{"formula": "interstitial H in a non-crystalline In-Ga-Zn mixed oxide (In:Ga:Zn = 3:2:1 by moles of metal)", "case": "Fermi level at the conduction band minimum, against ½H2", "xc": "HSE", "remark": "a learned potential made the glass; not checked against measurements", "spread (σ) between samples of the formation energy at the lowest-energy site, charge state +1 [eV]": 0.15, "standard deviation of the per-sample minimum formation energy over sites for q = -1 (non-hydride configurations excluded at q = -1) [eV]": 0.21}
{"formula": "V_O defect in amorphous In-Ga oxide, In/Ga = 1/1", "case": "Fermi level at the conduction band minimum, against ½O2", "xc": "HISS", "remark": "a learned potential made the glass; not checked against measurements", "spread (σ) between samples of the formation energy at the lowest-energy site, charge state +2 [eV]": 0.36, "spread (σ) between samples of the formation energy at the lowest-energy site, charge state 0 [eV]": 0.27}
{"formula": "oxygen vacancy (V_O) in amorphous indium gallium zinc oxide with In:Ga:Zn = 1:3:6", "case": "Fermi level at the conduction band minimum, against ½O2", "xc": "HISS", "remark": "a learned potential made the glass; not checked against measurements", "spread (σ) between samples of the formation energy at the lowest-energy site, charge state +2 [eV]": 0.28, "spread (σ) between samples of the formation energy at the lowest-energy site, charge state 0 [eV]": 0.20}
{"formula": "oxygen vacancy (V_O) in amorphous indium gallium zinc oxide with In:Ga:Zn = 1:1:4", "case": "Fermi level at the conduction band minimum, against ½O2", "xc": "HSE", "remark": "a learned potential made the glass; not checked against measurements", "spread (σ) between samples of the formation energy at the lowest-energy site, charge state +2 [eV]": 0.16, "spread (σ) between samples of the formation energy at the lowest-energy site, charge state 0 [eV]": 0.19}
{"formula": "hydrogen interstitial defect in a-Ga-Zn-O, Ga/Zn = 5/1", "case": "Fermi level at the conduction band minimum, against ½H2", "xc": "HSE", "remark": "a learned potential made the glass; not checked against measurements", "spread (σ) between samples of the formation energy at the lowest-energy site, charge state +1 [eV]": 0.27, "standard deviation of the per-sample minimum formation energy over sites for q = -1 (non-hydride configurations excluded at q = -1) [eV]": 0.16}
{"formula": "oxygen vacancy (V_O) in amorphous indium gallium zinc oxide with In:Ga:Zn = 5:1:3", "case": "Fermi level at the conduction band minimum, against ½O2", "xc": "HSE", "remark": "a learned potential made the glass; not checked against measurements", "spread (σ) between samples of the formation energy at the lowest-energy site, charge state +2 [eV]": 0.11, "spread (σ) between samples of the formation energy at the lowest-energy site, charge state 0 [eV]": 0.20}
{"formula": "oxygen vacancy (V_O) in amorphous indium gallium zinc oxide with In:Ga:Zn = 3:1:1", "case": "Fermi level at the conduction band minimum, against ½O2", "xc": "HSE06 (relaxed in HSE06)", "remark": "a learned potential made the glass; not checked against measurements", "spread (σ) between samples of the formation energy at the lowest-energy site, charge state +2 [eV]": 0.36, "spread (σ) between samples of the formation energy at the lowest-energy site, charge state 0 [eV]": 0.14}
{"formula": "interstitial H in amorphous In-Ga-Zn oxide (In:Ga:Zn = 2:2:1)", "case": "Fermi level at the conduction band minimum, against ½H2", "xc": "DD-PBE0", "remark": "a learned potential made the glass; not checked against measurements", "spread (σ) between samples of the formation energy at the lowest-energy site, charge state +1 [eV]": 0.18, "standard deviation of the per-sample minimum formation energy over sites for q = -1 (non-hydride configurations excluded at q = -1) [eV]": 0.25}
{"formula": "an O vacancy in amorphous In-Zn oxide (In:Zn = 1:5)", "case": "Fermi level at the conduction band minimum, against ½O2", "xc": "r²SCAN", "remark": "a learned potential made the glass; not checked against measurements", "spread (σ) between samples of the formation energy at the lowest-energy site, charge state +2 [eV]": 0.23, "spread (σ) between samples of the formation energy at the lowest-energy site, charge state 0 [eV]": 0.21}
{"formula": "oxygen vacancy (V_O) in amorphous indium gallium zinc oxide with In:Ga:Zn = 2:1:2", "case": "Fermi level at the conduction band minimum, against ½O2", "xc": "HSE06 (relaxed in HSE06)", "remark": "a learned potential made the glass; not checked against measurements", "spread (σ) between samples of the formation energy at the lowest-energy site, charge state +2 [eV]": 0.12, "spread (σ) between samples of the formation energy at the lowest-energy site, charge state 0 [eV]": 0.17}
{"formula": "V_O defect in amorphous Ga-Zn oxide, Ga/Zn = 1/5", "case": "Fermi level at the conduction band minimum, against ½O2", "xc": "r²SCAN", "remark": "a learned potential made the glass; not checked against measurements", "spread (σ) between samples of the formation energy at the lowest-energy site, charge state +2 [eV]": 0.23, "spread (σ) between samples of the formation energy at the lowest-energy site, charge state 0 [eV]": 0.17}
{"formula": "interstitial H in amorphous InGaZnO4 (cooled at 3 K/ps)", "case": "Fermi level at the conduction band minimum, against ½H2", "xc": "DD-PBE0", "remark": "a learned potential made the glass; not checked against measurements", "spread (σ) between samples of the formation energy at the lowest-energy site, charge state +1 [eV]": 0.17, "standard deviation of the per-sample minimum formation energy over sites for q = -1 (non-hydride configurations excluded at q = -1) [eV]": 0.12}